Calculations on aluminum arsenide with WC yield a directionally averaged hole effective mass (harmonic mean) of 0.231 m_0.
With RPBE, we obtain for Ca<sub>2</sub>MoO<sub>8</sub>W in I-4, No. 82 (remark: doubtful) a directionally averaged hole effective mass (harmonic mean) of 2.165 m_0.
Calculations on zinc-blende BP in F-43m (at 4 GPa) with TPSS yield a directionally averaged hole effective mass (harmonic mean) of 0.290 m_0.
With vdW-DF, we obtain for antifluorite lithium telluride (uniaxially strained by -1.2% along [111]) a directionally averaged hole effective mass (harmonic mean) of 0.531 m_0, a ΔE vs. the undeformed cell of 0.452 meV/atom and a uniaxial stress (tension positive) of -0.530 GPa.
Calculations on NaO<sub>2</sub>Tl in R-3m, No. 166 with MS2 yield a directionally averaged hole effective mass (harmonic mean) of 1.108 m_0.
With GLLB-SC, we obtain for zinc oxide (+1.2% equibiaxial strain in (0001)) a directionally averaged hole effective mass (harmonic mean) of 0.796 m_0. Measurements on unstrained ZnO (P63mc) find a hole mass of 0.59 m_e (overall value).
With PBEsol, we obtain for Al<sub>2</sub>GaN<sub>3</sub> in Immm, No. 71 a directionally averaged hole effective mass (harmonic mean) of 0.718 m_0, a Hill shear modulus of 197.1 GPa, a Hill Young's modulus E<sub>H</sub> of 469.6 GPa, a Poisson's ratio (Hill) of 0.191 and a longitudinal acoustic velocity (polycrystalline average) of 9.875 km/s.
With r2SCAN, we obtain for 3C-silicon carbide (uniaxially strained by +1% along [110]) a directionally averaged hole effective mass (harmonic mean) of 0.473 m_0, a ΔE vs. the undeformed cell of 1.214 meV/atom and a uniaxial stress (tension positive) of 4.746 GPa. In experiments on unstrained SiC (3C, F-43m), the hole mass is 0.45 m_e.
Calculations on aluminum nitride with r2SCAN yield a directionally averaged hole effective mass (harmonic mean) of 0.684 m_0.
With mBJ, we obtain for cassiterite (tin dioxide) (+0.75% equibiaxial strain in (001)) a directionally averaged hole effective mass (harmonic mean) of 1.727 m_0.
Calculations on GaAl3N4 in I-42m (-4.5% biaxial strain in the (100) plane) with PBEsol (remark: doubtful) yield a directionally averaged hole effective mass (harmonic mean) of 0.637 m_0.
With rSCAN, we obtain for gold(I) sulfide in Pn-3m, No. 224 (pressurized to 2 GPa) a directionally averaged hole effective mass (harmonic mean) of 0.453 m_0.
With PBE+D3(BJ), we obtain for rutile MgF2 in P42/mnm (+2% uniaxial strain along [001], other dimensions held) a directionally averaged hole effective mass (harmonic mean) of 3.070 m_0, a ΔE vs. the undeformed cell of 2.090 meV/atom and a uniaxial stress (tension positive) of 3.750 GPa.
Calculations on gallium phosphide (+0.8% equibiaxial strain in (001)) with PBEsol yield a directionally averaged hole effective mass (harmonic mean) of 0.200 m_0, a Hill shear modulus of 52.66 GPa, a Hill Young's modulus E<sub>H</sub> of 130.1 GPa, a ΔE vs. the undeformed cell of 0.993 meV/atom and a mean biaxial stress (tension positive) of 1.035 GPa. Measurements on unstrained GaP (F-43m) find a shear modulus of 56.5 GPa and a Young's modulus of 140 GPa. Measurements on unstrained GaP (zincblende, F-43m) find a hole mass of 0.5 m_e (300 K).
Calculations on wurtzite boron nitride with PBEsol yield a directionally averaged hole effective mass (harmonic mean) of 0.692 m_0, a Hill shear modulus of 388.9 GPa, a Hill Young's modulus E<sub>H</sub> of 873.1 GPa, a C11 of 948.8 GPa and a C12 of 139.3 GPa. Measurements on BN (cubic (c-BN), F-43m) find a shear modulus of 405 GPa. Measurements on BN (α, P63/mmc) find a Young's modulus of 33.73 GPa (ceramic, 298 K, hot-pressed, perpendicular to pressing direction).
Calculations on ordered Mg<sub>0.5</sub>Cd<sub>0.5</sub>Se in P3m1, No. 156 with PBEsol yield a directionally averaged hole effective mass (harmonic mean) of 0.339 m_0, a Hill shear modulus of 14.47 GPa, a Hill Young's modulus E<sub>H</sub> of 39.55 GPa, a C11 of 70.41 GPa and a C12 of 42.46 GPa.